compound  space group  functional  density of states N(E) averaged over approximately EF ± 0.2 eV [states/eV per atom]  avg. Fermi velocity vF [10⁵ m/s]
tetragonal Lu2WMo  P4mm  GGA-PBEsol  0.797  3.502